Computed values

Compound; Space group; System; Functional; Result
cesium actinium telluride (CsAcTe2); Fd-3m, No. 227; -; r²SCAN+rVV10; mean atomic volume 45 Å³/atom
Ca2Cu6Pt7AuO24; P-1; -; r²SCAN+U; calculated E_g 0.2 eV
zinc beryllium telluride (ZnBe3Te4); P3m1, No. 156; -; DFT-r2SCAN; "G 36 GPa; Young modulus 89 GPa"
La2RuIr5; P-3m1; -; r²SCAN+rVV10; calculated E_g 0.0 eV
UNTe; P4/nmm, No. 129; -; DFT-r2SCAN; formation enthalpy -1.3 eV per atom
wurtzite GaAs; -; H in an interstitial position; the study of a defect in DD-RSH-CAM (with r²SCAN's lattice and size correction); "depth of the defect donor level below the conduction band edge (DD-RSH-CAM functional) 0.69 eV; defect acceptor level above the VBM (DD-RSH-CAM) 0.83 eV; min(E_T − E_V, E_C − E_T) for the deepest defect level in DD-RSH-CAM 0.69 eV; formation energy of interstitial H⁺ with the Fermi level at the valence band maximum (DD-RSH-CAM, H2 gas reference) 1.49 eV"
rhodium selenide (Rh2Se); Fm-3m, No. 225; -; DFT-r2SCAN; "ρ_calc 9.91 g cm⁻³; atomization energy per atom 4.58 eV per atom; electronic DOS g(E_F) 0.851 per eV per atom"
cobalt zinc germanide (CoZnGe); P4/nmm, No. 129; -; DFT-r2SCAN; incompressibility 133 GPa
gallium aluminum nitride (GaAl2N3); Cc, No. 9; -; DFT-r2SCAN; incompressibility 206 GPa
yttrium silicide (YSi3); I4/mmm, No. 139; -; DFT-r2SCAN; "ρ_calc 4.07 g cm⁻³; energy relative to competing phases 161 meV per atom; atomization energy per atom 4.85 eV per atom; electronic DOS g(E_F) 0.34 per eV per atom"
Cu5Sb4Te5; Imm2, No. 44; -; DFT-r2SCAN; mean atomic volume 28 Å³/atom
strontium yttrium germanide (SrYGe); I4/mmm, No. 139; (001) face; DFT-r2SCAN; work function 2.2 eV
Mg3In4Ga; I4/mmm; -; DFT-r2SCAN; average energy of a set of vacancies 0.38 eV
SnGe6Si; R3m, No. 160; -; r²SCAN+rVV10; formation enthalpy 0.0 eV per atom
(21-30) wurtzite GeSi surface; -; slab: large; the study of adsorption in HSE06 (starting from r²SCAN's structures); energy of adsorption of CO from the Heyd–Scuseria–Ernzerhof (HSE06) functional -0.61 eV
SrPdSnSe2S2; P4/nbm; -; DFT-r2SCAN; mean atomic volume 27 Å³/atom